- NiAu2Zn3, slab model of the (101) surface, film thickness ~9 Å, plane indexed on the ordered lattice, Pd replacing the outermost Au atoms: DFT-HSE06 (remark: doubtful) density of states within about 0.2 eV of the Fermi level 0.261 states/eV per atom
- CaNiO3(11-20) [#167], 8.0 Å slab: DFT-r2SCAN mean distance to the nearest neighbour 1.914 Å, distance between the film's outermost nuclei 7.229 Å, shortest distance between two atoms 1.755 Å
- Pt4CuGa(100) [#12], 5.5 Å slab: DFT-HSE06 calculated band gap 0.00 eV
- CsSnS3(110) [#2], 7.2 Å slab: HISS calculated band gap 3.62 eV; vs experiment: bulk CsSnS3 (triclinic, P-1): band gap 2.44 eV
- Cu2CdGeTe4 [I-42m], Sn substituting for Cd, 1 in 5: AM05 calculated widest gap near the Fermi level 0.393 eV, calculated gap between filled and empty levels 0.393 eV
- Ba2Ta2O7 [#63], Sr_Ba (12-fold site), 1 out of 8: DFT-r2SCAN lattice constant a 4.035 Å, lattice constant b 27.34 Å, lattice constant c 5.867 Å, mean distance from the doped site to its 12 nearest neighbours 2.823 Å, change in volume per atom -0.520 %
- SrAuIn2Ge [#107], Na_Sr, 1 out of 5: DFT-PBEsol substitution energy 1.50 eV
- diyttrium trisulfide(010) [#62], 7.7 Å slab: rev-vdW-DF2 calculated smallest direct gap 2.053 eV; vs experiment: bulk Y2S3 (monoclinic, P21/m): band gap 2.58 eV